{"compound": "Ir(111) (clean surface)", "system": "surface Ir atom (bonded to H and 9 Ir, and to Ge of the adsorbate; 0.1 Å above the adsorbate-free surface's top heavy atom; one of 3 alike) beside reacted GeH4 (split into GeH (on Ir) and 3 × H (on Ir)), 0.98 nm⁻² coverage", "method": "r2SCAN+rVV10", "remark": "other products may be lower", "iridium–hydrogen bond length [Å]": 1.79, "minimum bond distance r_min(Ir–Ir) [Å]": 2.71, "largest bond length d(Ir–Ir) [Å]": 2.83, "Ir(surface)-Ge(adsorbate) bond distance [Å]": 2.38}